## Bi1 Ni1 Se1 in P213, (001) face, slab thickness = 12.3 Å
LDA results
remark: doubtful: it includes the strain energy of another functional's geometry
surface energy σ: 0.70 J/m^2

## La2AuGe in P4/mmm, (110) surface, 7.7 Å film
BLYP results
calculated bandgap energy: 0.00 eV

## Ge1 Si2 Sn3 in Cm, (010) face, H-terminated 4.2 Å slab
PET-OMat-S (machine-learned potential) results
surface formation energy with respect to the bulk and H2 molecules: 0.212 J/m^2

## Fe5 Ga3 in Cmmm
BEEF-vdW results
total magnetic moment per atom: 1.27 Bohr magnetons per atom

## ordered Sr0.5Ca0.5Ga2 in F-43m, Na at the Sr position (Na(Sr)), 25% Na-doped
r2SCAN+rVV10 results
density of electronic states g(E) within roughly 0.4 eV on either side of the Fermi level: 0.419 states/eV per atom

## Ca1 Pd1 Y2 in P4/mmm
N12 results
density of electronic states g(E) within roughly 0.4 eV on either side of the Fermi level: 1.146 states/eV per atom

## Be2 S1 Se4 Zn3 in Cm, (010) face, slab thickness = 5.7 Å
r2SCAN results
EA: 3.64 eV

## Al3 Cu1 Ni1 Pt3 in R3, Li at the Ni position (Li(Ni)), 1 out of 4
r2SCAN results
density of electronic states g(E) within roughly 0.4 eV on either side of the Fermi level: 0.393 states/eV per atom

## Al1 Hf1 Ni1 in P-62m, neutral Ni vacancy defect (Vac(Ni)) (6-fold site), 27-site supercell, all Δμ = 0 relative to the elemental phases
PBEsol results
ΔE_f: 1.67 eV

## MgZn5S5Se in Pm, Ga substituting for Zn (site 3 of 5), 1 in 20
r2SCAN results
length of lattice vector a: 6.728 Å
lattice constant b: 3.890 Å
unit cell dimension c: 9.528 Å
doped-site bond distance d_avg, averaged over the 4 nearest neighbours: 2.435 Å
relative variation of the volume per atom: 0.975 %

## Ba2 Cu4 Zn5 in C2/m
GAM results
density of electronic states g(E) within roughly 0.4 eV on either side of the Fermi level: 0.468 states/eV per atom

## W3CrB4 in Imm2, (100) surface, 6.1 Å film
r2SCAN results
density of electronic states g(E) within roughly 0.2 eV on either side of the Fermi level: 0.567 states/eV per atom

## NiFe in I41/amd
PBEsol+DMFT results
maximum long-time d-shell magnetic moment in the paramagnetic phase: 2.129 μ_B
instantaneous d-shell moment (maximum over sites): 2.534 μ_B

## Ni1 O4 Te1 in P21/c
PBEsol+DMFT results
maximum long-time d-shell magnetic moment in the paramagnetic phase: 1.858 μ_B
instantaneous d-shell moment (maximum over sites): 1.900 μ_B

## Hf1 Ni1 Rh1 Zn1 in I-4m2, Zr at the Hf position (Zr(Hf)), 1 out of 8
MACE-MPA-0 (machine-learned potential) results
ΔE_sub: 0.20 eV

## Br6 Mn1 Sn1 Tl2 in R-3
HSE06 results
largest single-site spin moment (m_max): 4.562 μ_B